| compound | case | theory | remark | result |
|---|---|---|---|---|
| wurtzite GaN co-doped with Be (8.33% of cation sites) and Hf (8.33% of cation sites) | stress-free, Ga40Be4Hf4N48 SQS supercell, one configuration | DFT-HSE06 | this method missed its lab check | theoretical band gap (counting any defect levels) 3.21 eV |
| Co(CH2CHCH2)(CO)3* dissociation to Co(CH2CHCH2)(CO)2* and CO* on Co–Si-terminated CoSi(100) with an adlayer of 20.5 Co atoms nm⁻² | surface cell area 1.56 nm² | RPBE//rev-vdW-DF2 | may include the slab's own magnetism; the barrier may be far too high, as the top wasn't joined to the reactant; no saddle, as the path falls straight to the products | energy of the proposed path's top relative to the gas-phase reactant -1.20 eV |